First-principles data

crystal & space group & case & functional & remark & result & lab value \\
\hline
L12 MnPt$_{3}$ & Pm$\bar{3}$m & moments at tetrahedral angles & AM05 & - & largest spin moment on one atom 3.618 μB & MnPt3 (Cu3Au type, Pm-3m): ordered moment 3.64 μB (for Mn, ordered state) \\
LuCoGaO$_{4}$ & Cm & pressurized to 12 GPa & HSE06 & - & largest spin moment on one atom 2.579 μB & - \\
CaNiO2 & P4/mmm & at 4 GPa & PBEsol+SOC & doubtful & largest spin moment on one atom 0.349 μB & - \\
Cd2NiO3 & P-3m1 & spins parallel & MS-PBEl & - & largest spin moment on one atom 1.631 μB & - \\
wolframite-type MnMoO4 & P2/c & -1.5% biaxial strain in the (001) plane & PBEsol & - & largest spin moment on one atom 4.076 μB; energy relative to the unstrained cell 3.391 meV/atom; mean in-plane stress, positive in tension -3.012 GPa & - \\
ScTi$_{2}$CrO$_{6}$ & R3 & - & MS0 & doubtful & largest spin moment on one atom 2.728 μB & - \\
Ag$_{2}$FeCuP$_{2}$O$_{8}$ & P$\bar{4}$ & +3% [001] uniaxial strain, lateral dimensions fixed & HSE06 & doubtful: it relaxed to a cell whose proportions differ from the given one's by over 8% & largest spin moment on one atom 3.546 μB; energy relative to the unstrained cell 1.919 meV/atom; uniaxial stress, positive in tension 1.433 GPa & - \\
Co$_{2}$Pt$_{2}$NiAl$_{5}$ & Amm2 & +2.4% [010] uniaxial strain, lateral dimensions fixed & PBEsol & doubtful & largest spin moment on one atom 0.357 μB & - \\